DFT results

According to PBE, indium tantalate (P2/c) (at the lattice parameters of GdTaO<sub>4</sub>) has a mean distance to the nearest neighbour of 2.002 Å and a mean distance from the In site to its 8 nearest neighbours of 2.487 Å.